DFT results

Calculations on CuAlP2Se6 monolayer, CuInP2S6 structure type (uniform polarization reversal at fixed lattice, at the transition state) with r2SCAN+rVV10 (remark: not checked against measurements) yield a length of the shortest Cu–Se bond at the 6-coordinated Cu site of 2.52 Å, a longest Cu-Se distance for 6-coordinate Cu of 2.94 Å, a length of the shortest Al–Se bond at the 6-coordinated Al site of 2.58 Å and a longest Al-Se distance for 6-coordinate Al of 2.60 Å.